Formula  Symmetry  System  Method  Remark  Result
supported Ru_4 cluster on bare RuO2(110)  -  no reaction with the surface  PBEsol  the same calculation in r2SCAN+rVV10 missed its lab check; the slab's magnetism may be an artefact  energy of the heaped or upright form less the flat-lying form 0.62 eV
a-InZnO (In:Zn = 1:1)  -  In atom (with a share of the trapped electrons; neighbours O at 2.08, 2.15, 2.26 and 2.31 Å; nearest metal In at 2.87 Å; 2.76 Å from the defect) at interstitial H (charge -1; as a hydroxyl; nearest metals Zn at 2.5 Å, Zn at 2.6 Å, Zn at 2.7 Å, In at 2.8 Å and Zn at 3.0 Å)  HSE06 on r2SCAN geometries  such values missed their lab check, which had only other elements; a learned potential made the glass; it may ionize in a larger cell; metals trap two of the electrons, and in HSE06 such forms are almost never as stable as charge +1; includes a lasting rearrangement of the glass  quadrupole coupling C_Q of ¹¹⁵In 191 MHz; field-gradient asymmetry η 0.75
gaseous GaH(NEtMe)  -  name: (ethylmethylamido)hydridogallium  binary-encounter-Bethe (BEB) theory on Hartree-Fock orbitals with an ωB97M-V threshold  not checked against measurements  total electron-impact ionization cross section at 50 eV 13.0 Å²; total electron-impact ionization cross section at 70 eV 13.8 Å²; total electron-impact ionization cross section at 100 eV 13.4 Å²; total electron-impact ionization cross section at 200 eV 10.8 Å²; total electron-impact ionization cross section at 500 eV 6.49 Å²; total electron-impact ionization cross section at 1000 eV 4.02 Å²
N(CH3)3-covered W(110)  -  A = 1.14 nm²  rev-vdW-DF2  -  work function (0.9 per nm²) 4.00 eV; mean Bader charge per adsorbate (0.9 per nm²) -0.01 e; work function (1.8 per nm²) 3.34 eV; mean Bader charge per adsorbate (1.8 per nm²) -0.04 e; work function (2.6 per nm²) 2.88 eV; mean Bader charge per adsorbate (2.6 per nm²) -0.07 e
the gas-phase dissociation WI6⁺ (rearranged) → WI5⁺ + I  -  -  ωB97M-V//ωB97X-D3(BJ)  not checked against measurements; far from the other functionals; a ground state's spin is unsure  dissociation energy at 0 K 1.35 eV
Mo(N(CH3)2)* → Mo* + N(CH3)2* on the Si-terminated Mo3Si(110) surface  -  -  RPBE//rev-vdW-DF2  this method puts whole depositions too far uphill  reaction energy (each species adsorbed separately) 0.52 eV
amorphous SiO2 with 4.1 OH per nm²  -  reaction O-H* + O-Hf(NEtMe)3* → (O)2Hf(NEtMe)2* + HNEtMe (later ligand exchange; following O-H* + Hf(NEtMe)4 → O-Hf(NEtMe)3* + HNEtMe; the grafted Hf is bonded to one O of the surface), 1.45 nm² cell  rev-vdW-DF2//r2SCAN+rVV10  r2SCAN+rVV10 missed its lab check on barriers; may be largely strain; one patch of a glass that a learned potential made  activation barrier 0.10 eV; reverse barrier (from the adsorbed products) 0.75 eV; overall barrier (largest rise from any state to a later one, desorption included) 0.53 eV
wurtzite-structure Al0.75Sc0.25N with 8.33% of its cation sites occupied by La  -  (0001) epitaxial film, +3% biaxial strain, alloy modeled by one Al32Sc12La4N48 SQS, polarization reversal of 48 formula units along the lowest path found without constraints  r2SCAN+rVV10  -  volume per cation site (at the transition state) 24.35 Å³; c/a ratio (at the transition state) 1.443; theoretical band gap (at the transition state) 2.76 eV
anatase TiO2(001) surface hydroxylated with 4.7 singly coordinated (terminal) OH per nm²  -  reaction O-H* + MoO2Cl2 → O-MoO2Cl* + HCl (first ligand exchange), surface supercell of 1.28 nm²  r2SCAN+rVV10  this method missed its lab check on barriers; a more strongly bound state lies off this path  activation barrier (from the adsorbed state) 0.53 eV; overall barrier (largest rise from any state to a later one, desorption included) 0.82 eV
the Al adatom on Al/Cu-terminated D513 Cu2Al3(10-10)  -  ideal cut, lowest-energy termination  r²SCAN  not checked against measurements; this ideal face wouldn't be stable in equilibrium  effective formation energy (against the bulk, stoichiometric crystal at 300 °C) -0.15 eV
reaction GaH3(CO)(g) + e⁻ → GaH2(CO)(g) + H⁻(g)  -  -  PBE0-D3(BJ)//ωB97X-D3(BJ)  not checked against measurements  thermochemical threshold energy at 0 K 2.35 eV
greenockite (CdS)  -  lanthanum substituting for cadmium (La_Cd), growth conditions chosen to minimise the dopant's formation energy, chemical potentials of -3.97 eV (La) and 0 eV (Cd) referenced to the elements  r2SCAN+rVV10 with HSE06 band edges + a hydrogenic model with r2SCAN's band mass  not checked against measurements  formation energy with Fermi level at valence band top (charge 0) 1.68 eV
ZB GaAs  -  phosphorus substituting for arsenic (P_As), neutral charge state  r2SCAN + T-matrix and Boltzmann transport  this method missed its lab check  lattice thermal conductivity at 300 K (1e17 defects/cm³) 42.6 W/(m K); lattice thermal conductivity at 300 K (1e18 defects/cm³) 42.5 W/(m K); lattice thermal conductivity at 300 K (1e19 defects/cm³) 41.9 W/(m K); lattice thermal conductivity at 300 K (1e20 defects/cm³) 37.3 W/(m K); lattice thermal conductivity at 300 K (1e21 defects/cm³) 23.2 W/(m K)
reaction WHF5⁺(g, rearranged) → WF5(g) + H⁺(g)  -  -  ωB97M-V//ωB97X-D3(BJ)  not checked against measurements  dissociation energy at 0 K 6.50 eV
stack of amorphous Al2O3 on β-Ga2O3(-201)  -  IF2  HISS  one small model of the interface; the same calculation in HSE06 missed its lab check  valence band offset (VBM of β-Ga2O3 less that of amorphous Al2O3) -0.75 eV; conduction band offset (CBM of amorphous Al2O3 less that of β-Ga2O3) 1.91 eV
In-Ga-Zn oxide (amorphous, 3:1:2 metal atomic ratio)  -  Zn atom (neighbours O at 1.83, 1.89 and 2.00 Å; H at 1.69 Å; nearest metal Zn at 2.65 Å; 1.69 Å from the defect) at an O vacancy holding two H (charge +1; as two H on metals; the missing O was bonded to 2 In, 1 Ga and 1 Zn; nearest metals In at 2.1 Å, In at 2.1 Å, Ga at 2.3 Å, Zn at 2.8 Å and Ga at 3.3 Å)  r²SCAN  a learned potential made the glass; the isotropic part lacks core polarization; this form is never the stable one in HSE06  isotropic ⁶⁷Zn hyperfine coupling -65.9 MHz; principal ⁶⁷Zn hyperfine value (smallest in size) -46.5 MHz; principal ⁶⁷Zn hyperfine value (middle in size) -63.7 MHz; principal ⁶⁷Zn hyperfine value (largest in size) -87.6 MHz
a free-standing (100) film of 5 cation layers cut from rutile (P42/mnm) SnO2  -  bare  r2SCAN+rVV10  not checked against measurements  mean bond length in cation layer 1 (counted from the surface, mean of both faces) 2.045 Å; mean bond length in cation layer 2 (counted from the surface, mean of both faces) 2.060 Å; mean bond length in cation layer 3 (counted from the surface, mean of both faces) 2.061 Å
bare, step-free CsCl-type RhAl(111) surface with Al as the terminating layer  -  minimal surface repeat unit  LAK + Boltzmann transport  the same calculation in r2SCAN missed its lab check on pure metals  diffuseness 1 - p of electron scattering (share of drift momentum lost, 0 if specular) 0.474; added resistivity times thickness per surface of a thick film 13.94 μΩ cm nm; diffuseness 1 - p of electron scattering (share of drift momentum lost, 0 if specular) (before relaxation) 0.474; added resistivity times thickness per surface of a thick film (if it were fully diffuse) 29.40 μΩ cm nm
XeF2/θ-TaN(0001), bare Ta termination  -  coverage 1.12 per nm², reacted: split into Xe (on Ta) and 2 × F (on Ta), 2 Xe-F bonds opened  r2SCAN+rVV10  the surface is metastable, as it has a lower form  shortest bond from adsorbate Xe to surface Ta 3.50 Å; shortest bond from adsorbate F to surface Ta 2.18 Å
InGaZnO4  P2/m  vacancy of Ga, Ga and Zn ordered in rows, charge -2, spin 1/2, about Cs symmetry, nucleus: O with 3 In at 2.09 to 2.10 Å, 3.22 Å from the atom with the most spin  HSE06  this charge is never the stable one; a lower, rearranged state exists; the state is in doubt  isotropic ¹⁷O hyperfine coupling a -4.92 MHz; axial ¹⁷O hyperfine coupling b (A∥ = a + 2b) -3.51 MHz; quadrupole coupling eQVzz/h of ¹⁷O 3.42 MHz; field-gradient asymmetry η 0.18; net spin on the atom (in its Voronoi cell) 0.019 electrons; net s spin on the atom (in its PAW sphere) 0.001 electrons
gas-phase reaction NiCp2 + HF → NiCpF + CpH  -  -  transition-state theory on ωB97M(2)//PBE0-D3(BJ)  not checked against measurements; far from the other functionals; the barrier from the reactants' complex may be much higher  log10 of the rate per molecule in s⁻¹ under 100 Pa of the co-reactant (200 °C) -7.6; log10 of the rate per molecule in s⁻¹ under 100 Pa of the co-reactant (300 °C) -5.6; log10 of the rate per molecule in s⁻¹ under 100 Pa of the co-reactant (400 °C) -4.2
CH3C* → CH3* + C* on Rh(211)  -  -  rev-vdW-DF2  this method missed its lab check  activation barrier from the adsorbed reactant 1.26 eV
the gas-phase dissociative electron attachment e⁻ + GaMe(OiPr) → Ga(OiPr) + CH3⁻  -  -  ωB97M-V//ωB97X-D3(BJ)  not checked against measurements  thermochemical threshold energy at 0 K 0.79 eV
reaction cyclo[CH(Si)CHCHCHCH]* → (Cp)* + Si* on Sc/Si-terminated ScSi(010) (axes c < a < b)  -  -  optB88-vdW//rev-vdW-DF2  the same calculation in rev-vdW-DF2 missed its lab check; the saddle has no imaginary mode on a rigid slab  activation barrier from the adsorbed reactant 0.22 eV
Ru(0001), with a quarter layer of O in hcp hollows (2×2)  -  reaction Ti(NMe2)4 → Ti(NMe2)3* + NMe2* (dissociative adsorption), 1.01 nm² cell  r2SCAN+rVV10  not checked against measurements; other bonds change too  reaction energy (from the separated reactants to the product) -2.63 eV
H-covered Si(001)-2×1  -  reaction PH3(g) + H* → PH2* + H2(g) (exchange with a surface group; the two bonds swap partners) at a surface Ge atom next to Ge, 2.36 nm² cell  transition-state theory on HSE06-D3(BJ)//r2SCAN+rVV10  not checked against measurements  log10 of the rate of crossing the barrier in s⁻¹ (from the gas at 1 Torr, per free site, 400 °C) -11.0; log10 of the rate of crossing the barrier in s⁻¹ (from the gas at 1 Torr, per free site, 600 °C) -7.7; log10 of the rate of crossing the barrier in s⁻¹ (from the gas at 1 Torr, per free site, 800 °C) -5.6; log10 of the rate of crossing the barrier in s⁻¹ (from the gas at 1 Torr, per free site, 1000 °C) -4.1; log10 of the rate constant of crossing the barrier in s⁻¹ (from the adsorbed state, 400 °C) -3.7; log10 of the rate constant of crossing the barrier in s⁻¹ (from the adsorbed state, 600 °C) -0.1
OH-terminated amorphous HfO2 (6.7 OH nm⁻²)  -  C atom (in C5H9O2; bonded to 3 H and C; one of 3 alike) of reacted tBuCOOH (split into C5H9O2 (on Hf) and H (on O)), surface coverage 0.84 nm⁻²  r2SCAN on r2SCAN+rVV10 geometries  one small patch, and a learned potential made the glass; other products may be lower  Bader charge of C (ground state) 0.00 e; Bader charge of C (with the core hole, counting its charge) -1.06 e; adsorbate's gain of Bader electrons with the core hole (which overstates the charge transfer) 0.08
reaction Mo(acac)* → Mo(CH3C(O)CC(CH3)O)* + H* on Mo(110)  -  acac: acetylacetonate  harmonic transition-state theory on RPBE//rev-vdW-DF2  -  log10 of the forward rate constant in s⁻¹ (200 °C) 8.5; log10 of the forward rate constant in s⁻¹ (300 °C) 9.4; log10 of the forward rate constant in s⁻¹ (400 °C) 10.0; log10 of the backward rate constant in s⁻¹ (300 °C, per site at unit coverages) 4.5
[RuF3(OH)(H2O)2]− in water  -  octahedral structure, 2S + 1 = 2  B3LYP-D4/C-PCM with no outer waters  -  O-H bond length of the most positive H 0.973 Å; zero-point energy 180.5 kJ/mol; coordination number of Ru 6
4H-SiC(0001), with one OH on each top Si atom  -  C atom (in C6H18HfN3; bonded to 3 H and N; one of 6 alike) of the adsorbed product of the step O-H* + Hf(NMe2)4 → O-Hf(NMe2)3* + HNMe2, coverage 1.02 per nm²  r2SCAN ΔSCF on r2SCAN+rVV10 geometries  not checked against measurements; an idealized termination; the product may have lower forms  core-level C 1s binding-energy shift (relative to C bonded to 3 H and N in gaseous Hf(NMe2)4) -0.99 eV; initial-state part of the C 1s shift (relative to C bonded to 3 H and N in gaseous Hf(NMe2)4) 0.04 eV; final-state (screening) part of the C 1s shift (relative to C bonded to 3 H and N in gaseous Hf(NMe2)4) -1.03 eV
the gas-phase abstraction Ir(MeCp)(chd) + H → Ir(cyclo[C(CH2)CHCHCHCH])(chd) + H2  -  chd: 1,3-cyclohexadiene  ωB97M-V//ωB97X-D3(BJ)  this method missed its lab check on transition metals' reaction enthalpies  reaction enthalpy at 298 K -41.9 kJ/mol; Gibbs energy of reaction at 100 °C and 1 bar -48.5 kJ/mol; Gibbs energy of reaction at 200 °C and 1 bar -50.5 kJ/mol; Gibbs energy of reaction at 300 °C and 1 bar -52.6 kJ/mol; Gibbs energy of reaction at 400 °C and 1 bar -54.8 kJ/mol
isolated indium atom on a free-standing hexagonal BN monolayer with a divacancy  -  where the atom settles on the sheet  r2SCAN+rVV10  -  Bader charge of In 0.96 e; Hirshfeld moment of In 0.61 μB; net spin moment 1 μB; shortest In-N distance 2.08 Å